Q: What does r²SCAN give for Rb3Gd(BO3)2 (space group P-3m1)?
A: The DOS effective mass m_d* of the conduction band is 0.37 mₑ, the effective density of states at the conduction band edge at room temperature is 5.7e+18 cm^-3, the energy separation to the next conduction band of the same spin is 0.92 eV, the separation between the spin-up and spin-down conduction band minima is 0.06 eV, the hole effective mass is 2.6 mₑ and the m_h* (DOS) is 4.1 mₑ.